Compound  Space group  System  Method  Remark  Result
W3Pb intermetallic  Pm-3n  -  PET-OMAD-S (machine-learned potential)  -  shear modulus (Hill average) 88.82 GPa; Young's modulus (Hill average) 237.2 GPa; elastic constant C11 440.8 GPa; elastic constant C12 138.9 GPa; elastic constant C44 61.35 GPa; Poisson's ratio (Hill average) 0.335
molybdenum iron gallium nitride (Mo2FeGaN)  P4/mmm  constrained to the Cr2FeGaN lattice  PET-OMat-S (machine-learned potential)  -  shear modulus (Hill average) 172.5 GPa; Young's modulus (Hill average) 455.2 GPa; elastic constant C11 937.6 GPa; elastic constant C12 270.0 GPa; elastic constant C13 248.4 GPa; elastic constant C33 524.4 GPa
titanium cobalt germanide (TiCo4Ge3)  I4/mmm  -  DFT (r2SCAN)  doubtful  shear modulus (Hill average) 52.28 GPa; Young's modulus (Hill average) 143.2 GPa; elastic constant C11 276.5 GPa; elastic constant C12 136.2 GPa; elastic constant C13 136.9 GPa; elastic constant C33 278.9 GPa
Cs1 H2 I4 K1  I422  -  PET-MAD-S 1.6 (machine-learned potential)  -  shear modulus (Hill average) 4.65 GPa; Young's modulus (Hill average) 12.01 GPa; elastic constant C11 16.94 GPa; elastic constant C12 11.37 GPa; elastic constant C13 5.97 GPa; elastic constant C33 11.16 GPa
vanadium manganese aluminum carbide (V3MnAl2C2)  P3m1  -  PET-OMat-S (machine-learned potential)  -  shear modulus (Hill average) 117.9 GPa; Young's modulus (Hill average) 283.4 GPa; elastic constant C11 312.7 GPa; elastic constant C12 71.03 GPa; elastic constant C13 90.81 GPa; elastic constant C33 292.2 GPa
Sc4Cu3Pd intermetallic  Cmmm  -  PET-OMat-S (machine-learned potential)  -  shear modulus (Hill average) 33.50 GPa; Young's modulus (Hill average) 89.32 GPa; Poisson's ratio (Hill average) 0.333; longitudinal speed of sound in a polycrystal 4.857 km/s; transverse speed of sound in a polycrystal 2.430 km/s; elastic Debye temperature 312.9 K
RbCaSbCl6  P312  -  DFT (r2SCAN)  -  shear modulus (Hill average) 5.19 GPa; Young's modulus (Hill average) 13.87 GPa; elastic constant C11 28.96 GPa; elastic constant C12 18.20 GPa; elastic constant C13 10.39 GPa
Pd7Cd  Fm-3m  -  DFT (r2SCAN)  -  shear modulus (Hill average) 46.06 GPa; Young's modulus (Hill average) 126.7 GPa; elastic constant C11 203.8 GPa; elastic constant C12 152.9 GPa; elastic constant C44 68.54 GPa; Poisson's ratio (Hill average) 0.376
Cu2 Hg1 Pb1 S2 Te2  Fmm2  -  PET-OMAD-S (machine-learned potential)  -  shear modulus (Hill average) 10.09 GPa; Young's modulus (Hill average) 28.48 GPa; Poisson's ratio (Hill average) 0.411; longitudinal speed of sound in a polycrystal 3.127 km/s; transverse speed of sound in a polycrystal 1.212 km/s; elastic Debye temperature 138.4 K
Al2FeCu2  I4/mmm  -  MACE-MPA-0 (machine-learned potential)  -  shear modulus (Hill average) 76.49 GPa; Young's modulus (Hill average) 196.7 GPa; elastic constant C11 206.7 GPa; elastic constant C12 132.4 GPa; elastic constant C13 122.3 GPa; elastic constant C33 208.6 GPa
Hf2RePt intermetallic  P4/mmm  -  optB88-vdW  doubtful: differences from other cells or methods may come from unequal k-meshes, smearings or other settings  shear modulus (Hill average) 77.38 GPa; Young's modulus (Hill average) 205.2 GPa; elastic constant C11 318.8 GPa; elastic constant C12 140.4 GPa; elastic constant C13 141.2 GPa; elastic constant C33 287.1 GPa
cobalt aluminum gallium silicide (Co6AlGaSi4)  P6/mmm  -  PET-OMat-S (machine-learned potential)  -  shear modulus (Hill average) 106.0 GPa; Young's modulus (Hill average) 261.8 GPa; elastic constant C11 300.4 GPa; elastic constant C12 86.85 GPa; elastic constant C13 85.81 GPa; elastic constant C33 366.5 GPa